Simulation summary

Task: estimate the r2SCAN molecular dynamics result for the nitrogen recoil atom in boron nitride in F-43m (single 35.7 eV recoil along [-0.2 -1 -0.57] in a 184-atom cell at 0 K, 4-fold B coordination, launched 29° from the vector to a bonded neighbour, initial line of flight passing 0.8 Å from the B atom 1.4 Å ahead).
Answer: displacement of the primary knock-on atom from its lattice site at 2.54 fs 0.54 Å, displacement of the primary knock-on atom from its lattice site at 3.58 fs 0.74 Å, displacement of the primary knock-on atom from its lattice site at 5.3 fs 0.99 Å, displacement of the primary knock-on atom from its lattice site at 8.21 fs 1.34 Å, displacement of the primary knock-on atom from its lattice site at 11.71 fs 1.70 Å and displacement of the primary knock-on atom from its lattice site at 17.1 fs 2.11 Å

Q: What does r2SCAN-D4//ωB97X-D3(BJ) give for the gas-phase ion-pair formation e⁻ + Se(NMe2)2 → Se(NMe2)⁻ + NMe2⁺ (rearranged) + e⁻ (remark: not checked against measurements)?
A: The thermodynamic threshold (T = 0 K) is 6.20 eV.

Task: estimate the r2SCAN on r2SCAN+rVV10 geometries result for intact adsorbed AsH3 on hydroxylated monoclinic HfO2(001), with 7.6 bridging OH per nm² (coverage 0.95 per nm²).
Answer: ΔVL on adsorption with respect to the adsorbate-free substrate -0.42 eV

Q: What does ωB97M-V/SMD//B3LYP-D4 give for the aqueous cleavage of the Sc-N bond of ScCl2(H2O)-NHSc(OH)2(H2O) (a cluster model of ScN) by H2O2 (keeping its O-O bond) (3 further explicit waters, etchant at 1 mol/L, a path on which the metal first binds the new group) (remark: this method missed its lab check; in ωB97M-V/SMD it lies below a neighboring minimum, so is no barrier from that side; includes the metal's uptake of water; the metal may hold too few waters; forms with a further bridge, which can be much lower, were left out)?
A: The Gibbs free energy of the second transition state (H transfer) relative to the separated reactants at 25 °C is -107.5 kJ mol⁻¹.

Q: What does r2SCAN-D4/SMD//B3LYP-D4 give for the aqueous reaction with reactants HCl and GeH(OH)(SiH3)2 and products H2O and GeHCl(SiH3)2 (pure water as a continuum only, non-dissociated solutes at 1 mol/L) (remark: checked against only a few measurements)?
A: The free-energy change ΔG from reactants to products at 25 °C is -55.8 kJ mol⁻¹.

Task: estimate the r2SCAN+rVV10//rev-vdW-DF2 result for NH2NH adsorbed on the Mo(321) surface precovered with 2.7 × 10^14 CH2CHCH2/cm² (periodic surface cell of 1.11 square nanometres) (remark: the same calculation in rev-vdW-DF2 missed its lab check on clean surfaces).
Answer: formation energy ΔEf with respect to gaseous NH3 and H2 0.36 eV and change in E_ads with respect to the pristine surface (positive = less strongly bound) 0.71 eV

Q: What does optB88-vdW on rev-vdW-DF2 geometries give for an ordered monolayer of the alkyne C14H26 (R-C≡CH → RCC* + ½ H2, R = dodecyl) on bare Pt(111) (5 molecules per nm², 1 per cell) (remark: not checked against measurements)?
A: The monolayer formation energy per molecule from the uncoated substrate and the vapor (negative values favorable) is -2.40 eV.

Q: What does harmonic transition-state theory on optB88-vdW//rev-vdW-DF2 give for CH3NHCH2CH2N(CH3)CH3_ads → CH3N(CH3)CH2CH2NCH3_ads + H_ads on aluminum-terminated Ni2Al3(10-11) (remark: the same calculation in rev-vdW-DF2 missed its lab check on barriers)?
A: The log₁₀ of the forward rate constant kf (s⁻¹) at 200 °C is 8.4, the log₁₀ of the forward rate constant kf (s⁻¹) at 300 °C is 9.2, the log₁₀ of the forward rate constant kf (s⁻¹) at 400 °C is 9.8, the log10 of the reverse rate constant in s⁻¹ at 300 °C, per site at unit coverages is 0.3 and the log10 of the reaction probability per incident gas molecule at 300 °C is 0.0.

Q: What does HISS give for a regular Si atom (as a self-trapping site) near the interface of HfO2/nitrided SiO2 on Si(001) (in amorphous SiO2, 2.3 Å from interface 1 (SiO2 on the top Si(001) surface), site bonded to 4 O) (remark: one site in one model; shallow levels aren't counted)?
A: The equilibrium charge state for any Fermi level position in the Si gap is 0.00 e.

Q: What does harmonic transition-state theory on optB88-vdW//rev-vdW-DF2 give for the reaction Hf(cyclo[CCHCHCHCH])CpCl2* → HfCpCl2* + cyclo[CCHCHCHCH]* on Hf/N-terminated HfN(100) (remark: the same calculation in rev-vdW-DF2 missed its lab check on barriers; the saddle is mainly another motion than the bond's breaking)?
A: The log₁₀ of the forward rate constant kf (s⁻¹) at 200 °C is -0.4, the log₁₀ of the forward rate constant kf (s⁻¹) at 300 °C is 1.9, the log₁₀ of the forward rate constant kf (s⁻¹) at 400 °C is 3.5 and the log10 of the reverse rate constant in s⁻¹ at 300 °C, per site at unit coverages is 5.3.

Q: What does collision theory for hard spheres 5 Å across give for the vapor-phase abstraction reaction of RuH2(PF3)4 with chlorine atoms producing RuH(PF3)4 and HCl (remark: not checked against measurements; no saddle was found, and the real rate may be far lower)?
A: The log10 of an upper limit on the rate constant (cm³ molecule⁻¹ s⁻¹) at 100 °C in the high-pressure limit is -9.4, the log10 of an upper limit on the rate constant (cm³ molecule⁻¹ s⁻¹) at 200 °C in the high-pressure limit is -9.4, the log10 of an upper limit on the rate constant (cm³ molecule⁻¹ s⁻¹) at 300 °C in the high-pressure limit is -9.3 and the log10 of an upper limit on the rate constant (cm³ molecule⁻¹ s⁻¹) at 400 °C in the high-pressure limit is -9.3.

Task: estimate the r²SCAN result for crystalline ZnSe (F-43m) containing 6.25 As_Se impurities per hundred Se sites (1.4×10²¹ cm⁻³) (neutral dopants on a regular lattice, r2SCAN cell of the dopant-free crystal, SOC off) (remark: not checked against measurements).
Answer: penetration of the Fermi level into the valence band of the impurity-free host with as many holes in a uniform negative background 0.223 eV

Q: What does binary-encounter-Bethe (BEB) theory on G0W0 levels//ωB97X-D3(BJ) give for gaseous PF4 (name: phosphorus tetrafluoride) (remark: not checked against measurements)?
A: The electron-impact total ionization cross section (TICS) at 100 eV is 7.02 Å², the electron-impact total ionization cross section (TICS) at 200 eV is 6.50 Å², the electron-impact total ionization cross section (TICS) at 500 eV is 4.33 Å² and the electron-impact total ionization cross section (TICS) at 1000 eV is 2.76 Å².

Task: estimate the ωB97M-V/SMD//B3LYP-D4 result for hydrolysis of the Si–O bond in Si(OH)3-OAl(OH)2(H2O) (aluminum silicate cluster model) by water in aqueous solution (+3 explicit H2O, pure H2O, associative) (remark: this method missed its lab check; includes the metal's uptake of water; the metal may hold too few waters; forms with a further bridge, which can be much lower, were left out).
Answer: Gibbs free energy of the second transition state (H transfer) relative to the separated reactants at 25 °C 53.3 kJ mol⁻¹

Task: estimate the r2SCAN ΔSCF result for an O atom (neighbours Ga at 1.87 Å (which has 4 O), Zn at 2.13 Å (5 O), Ga at 2.19 Å (5 O), In at 2.26 Å (6 O); 2.6 Å from the defect) at an O vacancy (charge +2; the missing O was bonded to 1 In and 2 Ga; nearest metals In at 2.2 Å, Ga at 2.4 Å, Ga at 2.8 Å, Ga at 2.9 Å and Zn at 3.0 Å) in a-InGaZnO (In:Ga:Zn = 1:3:2) (remark: not checked against measurements; a learned potential made the glass; without the cell's charged background, about 0.2 eV higher per unit of positive charge).
Answer: O 1s binding energy relative to the average for oxygen in the defect-free film 0.15 eV

Task: estimate the ωB97X-D3(BJ) result for the VCl4 + HI → VCl3I + HCl protolysis transition state in the gas phase (on the doublet potential energy surface).
Answer: magnitude of the imaginary wavenumber 438 cm-1, Σq_Hirshfeld (atoms of reactant 1) 0.00 e and fragment spin population of reactant 1 0.99